| Formula | Case | Functional | Remark | ¹⁷O quadrupolar coupling constant C_Q [MHz] | η$_Q$ |
|---|---|---|---|---|---|
| amorphous InGaZnO4 | O atom (bonded to 1 In, 1 Ga and 1 Zn; 3.27 Å from the defect) at an O vacancy (charge +2; the missing O was bonded to 2 In and 1 Ga; nearest metals In at 2.3 Å, Ga at 2.9 Å, In at 3.0 Å, Ga at 3.7 Å and Ga at 3.8 Å) | r²SCAN | such values missed their lab check; a learned potential made the glass | 4.78 | 0.66 |